DFT results

Calculations on SiH2I2 adsorbed on bare TiN(100) (1.16 nm² cell) with RPBE//r2SCAN+rVV10 (remark: not checked against measurements) yield a molecular adsorption energy (negative if bound) of -1.10 eV. Calculations on MoOCl4 adsorbed on amorphous Al2O3 with 7.2 F per nm² (1.11 nm² cell) with ωB97M-V//r2SCAN+rVV10 (remark: not checked against measurements; includes a rearrangement of the surface; one patch of a glass that a learned potential made; the slab has a lower form) yield a molecular adsorption energy (negative if bound) of -1.32 eV. With rev-vdW-DF2//r2SCAN+rVV10, we obtain for bis(tert-butylimido)bis(dimethylamido)molybdenum adsorbed on a full inhibitor layer of trimethoxy(propyl)silane (bound by Si(nPr)(OMe)3 + H* → SiC5H13O2* + CH4O; 2.8 per nm²) on amorphous SiO2 with 4.1 OH per nm² (1.45 nm² cell) (remark: not checked against measurements; one patch of a glass that a learned potential made; the slab has a lower form) a molecular adsorption energy (negative if bound) of -0.69 eV. Calculations on RuO4 adsorbed on a full inhibitor layer of pivalic acid (bound by tBuCOOH → C5H9O2* + ½ H2; 3.4 per nm²), less one molecule per cell, on bare Cu(111) slab (lateral cell area: 1.48 nm²) with optB88-vdW//r2SCAN+rVV10 (remark: not checked against measurements; the inhibitors move aside, over an unknown barrier) yield a molecular adsorption energy (negative if bound) of -3.21 eV. Calculations on pyridine adsorbed on Cu2O(100) with a bridging OH density of 5.6 nm⁻², as a model of the native oxide on Cu (lateral cell area: 1.43 nm²) with HSE06-D3(BJ)//r2SCAN+rVV10 (remark: not checked against measurements) yield a molecular adsorption energy (negative if bound) of -0.79 eV. Calculations on tetrakis(tert-butoxo)hafnium adsorbed on a full inhibitor layer of 3-hexyne (bound by hexyne → C6H9* + ½ H2; 3.2 per nm²) on bare Ru(0001) slab (lateral cell area: 1.57 nm²) with optB88-vdW//r2SCAN+rVV10 (remark: not checked against measurements) yield a molecular adsorption energy (negative if bound) of -1.30 eV. Calculations on MoO2Cl2 adsorbed on a full inhibitor layer of (dimethylamino)trimethylsilane (bound by SiMe3(NMe2) + H* → SiC3H9* + C2H7N; 2.0 per nm²) on β-Si3N4(0001) surface with OH and NH densities of 6.0 and 6.0 nm⁻², respectively (lateral cell area: 1.50 nm²) with optB88-vdW//r2SCAN+rVV10 (remark: not checked against measurements; the slab has a lower form) yield a molecular adsorption energy (negative if bound) of -0.47 eV. With ωB97M-V//r2SCAN+rVV10, we obtain for H2O adsorbed on a full inhibitor layer of chlorotrimethylsilane (bound by SiMe3Cl + H* → SiC3H9* + HCl; 2.5 per nm²) on amorphous HfO2 with 6.7 OH per nm² (1.19 nm² cell) (remark: r2SCAN+rVV10 missed its lab check on layers' densities and losses; one patch of a glass that a learned potential made) a molecular adsorption energy (negative if bound) of -1.02 eV. Calculations on trimethylaluminium adsorbed on bare Mo(110) slab (lateral cell area: 1.12 nm²) with rev-vdW-DF2//r2SCAN+rVV10 (remark: this method missed its lab check on desorption; a lower, reacted state exists) yield a molecular adsorption energy (negative if bound) of -1.85 eV. With optB88-vdW//r2SCAN+rVV10, we obtain for bis(cyclopentadienyl)dimethylhafnium adsorbed on a full inhibitor layer of acetic acid (bound by AcOH → C2H3O2* + ½ H2; 7.4 per nm²), less one molecule per cell, on bare W(110) slab (lateral cell area: 1.48 nm²) (remark: not checked against measurements) a molecular adsorption energy (negative if bound) of -0.61 eV. Calculations on bis(ethylcyclopentadienyl)ruthenium adsorbed on a full inhibitor layer of acetic acid (bound by AcOH → C2H3O2* + ½ H2; 6.8 per nm²) on bare Co(0001) slab (lateral cell area: 1.47 nm²) with rev-vdW-DF2//r2SCAN+rVV10 (remark: not checked against measurements) yield a molecular adsorption energy (negative if bound) of -0.57 eV. Calculations on HfCl4 adsorbed on a full inhibitor layer of acetylacetone (enol) (bound by Hacac + OH* → C5H7O2* + H2O; 4.1 per nm²) on amorphous MoO3 with 4.1 OH per nm² (a model of molybdenum's native oxide) (1.46 nm² cell) with r2SCAN+rVV10 (remark: not checked against measurements; one patch of a glass that a learned potential made; the inhibitor has turned some surface atoms into loose molecules, and may etch) yield a molecular adsorption energy (negative if bound) of -1.40 eV.